DFT results

| Compound | Functional | Remark | Energy barrier for migration of the pair formed by Sc on a Ru site and a Ru vacancy [eV] |
|---|---|---|---|
| Sc diffusion in bulk hcp Ru | r2SCAN meta-GGA | this method missed its lab check | 2.33 |